DFT results

Cu2InGaO4 in P-3m1 by PBE+D3 => mean electron mass 0.45 m_e
HfSnS₄ in No. 8 by r2SCAN => mean electron mass 0.43 m_e
W₃MoSe₆Te₂ in No. 25 by optB88-vdW => mean electron mass 0.67 m_e
AuAlC2O6 in R-3 by BLYP (remark: doubtful) => mean electron mass 0.93 m_e
Ca₃O₂Se in No. 164 by PBEsol => mean electron mass 0.47 m_e
rhombohedral ScCuO₂, under +2.25% shear between [11-20] and [1-100] by PBE (remark: doubtful) => mean electron mass 0.66 m_e
Ga₂TeSe in No. 187, [1-100] axis strained uniaxially by -3% by PBE+D3(BJ) => mean electron mass 0.08 m_e
HfSi5C6 in P3m1 by PBE => mean electron mass 1.29 m_e
Al₂CaS₄ in No. 227 by PBE => mean electron mass 0.52 m_e
Sc₃InS₃Se₃ in No. 160 by LDA => mean electron mass 0.55 m_e
cubic perovskite BTO, -4.5% biaxial strain parallel to (110), zero out-of-plane strain by PBE => mean electron mass 0.52 m_e; vs experiment: unstrained BaTiO3 (phase not stated): electron mass = 10 m_e (smallest effective mass, slightly oxygen-deficient)
MgCd₂S₃ in No. 186, (10-10) in-plane biaxial strain of +1% by LDA => mean electron mass 0.15 m_e
ZrSnCl8 in P2 by LDA => mean electron mass 2.04 m_e
α-silicon nitride, (0001) in-plane biaxial strain of +1% by GFN1-xTB (tight binding) => mean electron mass 0.85 m_e; vs experiment: Si3N4 (amorphous): electron mass = 0.5 m_e (film, approximate value)
AgGaSeS in No. 24 by LAK => mean electron mass 0.17 m_e
InGa₂AlO₆ in No. 146, (0001) in-plane biaxial strain of -4.5% by PBE+D3 => mean electron mass 0.28 m_e
HfSnSe₄ in No. 164, (0001) in-plane biaxial strain of -0.8% by optB88-vdW => mean electron mass 0.36 m_e
Th2N2BrCl in P21/m, -3% biaxial strain in the (001) plane by r2SCAN+rVV10 => mean electron mass 0.60 m_e
Ga3AlO6 in Cm, -1.5% biaxial strain in the (001) plane, other dimensions held by LDA => mean electron mass 0.29 m_e
Ba₃SeTe₂ in No. 156, P3m1 configuration, 31% heteroatomic pairs by GLLB-SC => mean electron mass 0.54 m_e
sanmartinite (zinc tungstate), (001) in-plane biaxial strain of +0.5% by PBE => mean electron mass 1.28 m_e
Sc₂GaAlO₆ in No. 8 by PBEsol => mean electron mass 0.48 m_e
TaSbO5 in P2/m by PBEsol+U (remark: doubtful: the gap is so narrow that the bands may be inverted) => mean electron mass 0.30 m_e
PbCd₄S₄Se in No. 119, (100) in-plane biaxial strain of +1.5% by LDA => mean electron mass 0.19 m_e